First-principles data

Crystal	Case	Method	Remark	Result
amorphous Al2O3 with 7.2 F per nm²	surface Al atom (bonded to F and 3 O; 1.6 Å below the adsorbate-free surface's top heavy atom) beside intact adsorbed NH3, coverage 0.90 per nm²	HSE06 ΔSCF on r2SCAN+rVV10 geometries	its lab check passed, but had no case like this; one small patch, and a learned potential made the glass; the surface is metastable, as it has a lower form; its calibration, in a metal, may not carry over; a bond of the surface opens	Al 2p3/2 XPS binding energy referred to the vacuum level of the surface before adsorption and calibrated to a single measured peak 81.11 eV
F-covered AlN(0001) (3 F per 4 topmost Al)	surface Al atom (bonded to F and 3 N; 1.8 Å below the adsorbate-free surface's top heavy atom; Al-F 1.80 Å, Al-N 1.88 Å) beside reacted HCl (split into Cl (on Al) and H (on F)), adsorbate coverage of 1.00 per nm²	PBEsol ΔSCF on r2SCAN+rVV10 geometries	its lab check passed, but had no case like this; the slab has an unscreened polarization field; the slab's own field lowers the top's lines by roughly 0.55 eV against the substrate's; its calibration, in a metal, may not carry over; other products may be lower	Al 2p3/2 XPS binding energy referred to the vacuum level of the surface before adsorption and calibrated to a single measured peak 80.37 eV
bare NiAl(110)	surface Al atom (bonded to 6 Ni and 3 Al, and to Cl and Mo of the adsorbate; 0.1 Å above the adsorbate-free surface's top heavy atom) beside reacted MoOCl4 (split into Cl3MoO (on Al and Ni) and Cl (on Al and Ni)), coverage 1.08 per nm²	r2SCAN ΔSCF on r2SCAN+rVV10 geometries	its lab check passed, but had no case like this; its calibration, in a metal, may not carry over; other products may be lower	Al 2p3/2 XPS peak position on a Fermi-referenced binding-energy scale calibrated with one measured line 72.93 eV
α-cristobalite SiO2(101) slab with single (Q3) silanols at a coverage of 4.9 nm⁻²	Al atom (bonded to 3 Cl, and to O of the surface) of intact adsorbed Al2Cl6, adsorbate coverage of 0.61 per nm²	HSE06 ΔSCF on r2SCAN+rVV10 geometries	its lab check passed, but had no case like this; partly dissociated, with a bond stretched by over 18%; its calibration, in a metal, may not carry over; at best metastable, as a reacted form is lower	Al 2p3/2 XPS binding energy referred to the vacuum level of the surface before adsorption and calibrated to a single measured peak 81.63 eV